Calculated properties

Mg3Si2 (P4/mbm, No. 127), Ge_Si, 1 in 16 / AM05 (remark: doubtful: it includes the strain energy of another functional's geometry) / energy of substitution: -0.19 eV
LuPt2Si2 (P4/nmm, No. 129), Y_Lu, 1 in 8 / PBEsol / energy of substitution: -0.45 eV
InGa3Se4 (Pmm2, No. 25), Sb_Se (site 2 of 4), 1 in 16 / r2SCAN+D3(BJ) / energy of substitution: 2.27 eV
InGaSb2 (I-42d, No. 122), Al_In, 1 in 8 / PBEsol / energy of substitution: -0.04 eV
MgY3Cu8 (Cm, No. 8), Pd_Cu (site 3 of 4), 1 in 24 / PBEsol / energy of substitution: -1.11 eV
PtNiCu2 (I4/mmm, No. 139), Rh_Ni, 1 in 8 / PBEsol / energy of substitution: 0.44 eV
Bi2O2Se (I4/mmm), Zn substituting for Bi, 1 in 10 / PBEsol+D3 (remark: doubtful: it includes the strain energy of another functional's geometry) / energy of substitution: 1.02 eV
La2Ru3Ni (R-3m, No. 166), Sr_La, 1 in 8 / HSE06 / energy of substitution: 1.38 eV
Ag2Mo2O7 (P-1), Mg substituting for Ag (5-fold site), 1 in 8 / r2SCAN / energy of substitution: -4.06 eV
Al6C3N2 (R-3m, No. 166), Te_N, 1 in 8 / LDA (remark: doubtful: it includes the strain energy of another functional's geometry) / energy of substitution: 6.36 eV
chalcopyrite AgGaSe2 (I-42d), Zn substituting for Ga, 1 in 10 / SevenNet-0+D3(BJ) (machine-learned potential) / energy of substitution: 0.33 eV
SrBi2O4 (C2/m), Na substituting for Sr, 1 in 4 / vdW-DF2 (remark: doubtful: it includes the strain energy of another functional's geometry) / energy of substitution: 4.79 eV
AgInSe2 (R-3m, No. 166), Ga_In, 1 in 7 / r2SCAN / energy of substitution: 0.51 eV
Zn3Al (I4/mmm, No. 139), In_Al, 1 in 8 / MS0 (remark: doubtful: it includes the strain energy of another functional's geometry) / energy of substitution: 0.54 eV
Mg4STe3 (Pmn21), Se substituting for S, 1 in 4 / SevenNet-l3i5 (machine-learned potential) / energy of substitution: 0.31 eV
Ti3O4 (I4/mmm, No. 139), S_O (4-fold site), 1 in 20 / SevenNet-0 (machine-learned potential) / energy of substitution: 3.25 eV